First-principles data

compound	space group	system	theory	result
MnFe3Ni12	P4/mmm	-	MEAM (force field)	VRH shear modulus G 88.09 GPa; VRH Young's modulus 227.7 GPa; second-order elastic constant C$_{11}$ 271.9 GPa; second-order elastic constant C$_{12}$ 137.9 GPa; second-order elastic constant C$_{13}$ 138.2 GPa; second-order elastic constant C$_{33}$ 273.9 GPa
Cd8SeTe7	Pmm2	on the lattice of Hg8SeTe7	r2SCAN	mean nearest-neighbor separation 2.803 Å; ⟨d$_{NN}$⟩ (Cd site, 4-fold coordination) 2.827 Å
HgPb3Se2Te2	Cmmm	-2.4% biaxial strain in the (010) plane	r2SCAN	cell volume per atom 29.8 Å3/atom
trigonal Hf$_{2}$MoSiC$_{4}$	P3m1	-	PBEsol+SOC	mean density of states in a window of roughly ±0.2 eV centred on E$_{F}$ 0.367 states/eV per atom